{"compound": "CH3CH2CHC(ads) on Ru(10-11)", "method": "rev-vdW-DF2", "remark": "this method missed its lab check", "formation energy ΔEf with respect to gaseous CH4 and H2 [eV]": 2.10}
{"compound": "Mo(N(CH3)2)3 adsorbed on Mo(111)", "method": "optB88-vdW//rev-vdW-DF2", "remark": "the same calculation in rev-vdW-DF2 missed its lab check", "ΔEf [Mo(s), CH4(g), NH3(g), H2(g) reference] [eV]": 1.71}
{"compound": "interstitial molecular O2 in amorphous InGaZnO4", "system": "void-adjacent site where it sits as triplet O2 in charge state 0, neither O bonded to a metal, EF at the CBM, relative to O2 gas", "method": "HISS", "remark": "a learned potential made the glass; not checked against measurements, and a related check on crystals missed; without dispersion; one site in one model", "defect formation energy E^f[X^q] for q = 0 [eV]": 1.12, "defect formation energy E^f[X^q] for q = -1 [eV]": -0.49, "defect formation energy E^f[X^q] for q = -2 [eV]": -1.14}